DFT results

4H-SiC (P63mc), -2.4% biaxial strain in the (0001) plane by PBEsol on HSE06 bands + SOC (remark: doubtful) => average in-plane electron mobility at 300 K (strain plane) 1237 cm² V⁻¹ s⁻¹; vs experiment: unstrained SiC (4H, P63mc): electron mobility = 950 cm²/(V s) (300 K, drift mobility)